Calculated properties

At the BLYP level, Ni₇Al [I4/mmm, tetragonal] (+1.5% equibiaxial strain in (100)) shows a density of states within about 0.2 eV of the Fermi level of 1.260 states/eV per atom, a spin polarisation near the Fermi level of -66.92 % and a largest spin moment on one atom of 0.453 μB. According to MS0, Ti2Mg [I4/mmm] has a density of states within about 0.2 eV of the Fermi level of 0.582 states/eV per atom and a mean Fermi velocity of 2.547 10⁵ m/s. At the PBEsol level, Ta2Ni2Ga [Cmmm] shows a density of states within about 0.2 eV of the Fermi level of 0.633 states/eV per atom, a shear modulus (Hill average) of 76.83 GPa, a Young's modulus (Hill average) of 205.0 GPa, a Drude plasma energy (mean over directions) of 4.710 eV, a resistivity times mean free path, ρλ (mean over directions) of 10.27 10⁻¹⁶ Ω m² and a Poisson's ratio (Hill average) of 0.334. At the PBEsol level, BeP [C2/m, monoclinic] shows a density of states within about 0.2 eV of the Fermi level of 0.146 states/eV per atom. At the HSE06 level, InGaAsSb [P2₁/m, monoclinic] shows a density of states within about 0.2 eV of the Fermi level of 0.310 states/eV per atom. According to r²SCAN+D3(BJ)-ATM, MgHfPtPd [F4̄3m, cubic] has a density of states within about 0.2 eV of the Fermi level of 0.489 states/eV per atom and a mean Fermi velocity of 6.581 10⁵ m/s. According to N12-SX, Zn3Cd [Pm-3m] has a density of states within about 0.2 eV of the Fermi level of 0.296 states/eV per atom. According to LDA, Ni₂Si₃ [P6₃/mmc, hexagonal] has a density of states within about 0.2 eV of the Fermi level of 0.271 states/eV per atom. At the PBEsol+SOC level, NiIr₅ [P6̄m2, hexagonal] shows a density of states within about 0.2 eV of the Fermi level of 1.277 states/eV per atom. At the LDA level, ScRh2Si2 [I4/mmm] (on the lattice of ScCu2Si2) shows a density of states within about 0.2 eV of the Fermi level of 0.407 states/eV per atom. According to r2SCAN, CrCoGe [P6₃/mmc, hexagonal] has a density of states within about 0.2 eV of the Fermi level of 0.535 states/eV per atom, a spin polarisation near the Fermi level of 31.41 % and a largest spin moment on one atom of 2.883 μB. At the LDA level, TiMoPd [P4/nmm, tetragonal] (using the VMoPd cell parameters) shows a density of states within about 0.2 eV of the Fermi level of 0.628 states/eV per atom. At the LDA level, Si₄C₃Ge [P4̄3m, cubic] (-3% equibiaxial strain in (001)) (remark: doubtful: the k-mesh, or the interpolation on it, may be too coarse) shows a density of states within about 0.2 eV of the Fermi level of 0.141 states/eV per atom. At the WC level, Ta₂C (tantalum hemicarbide) [P3̄1m, trigonal] shows a density of states within about 0.2 eV of the Fermi level of 0.356 states/eV per atom. According to PBEsol+U+SOC, YPdZn2Al [Imm2] has a density of states within about 0.2 eV of the Fermi level of 0.500 states/eV per atom. According to BLYP, Ga₄In [C2/m, monoclinic] (remark: doubtful: it relaxed to a cell whose proportions differ from the given one's by over 8%) has a density of states within about 0.2 eV of the Fermi level of 0.398 states/eV per atom.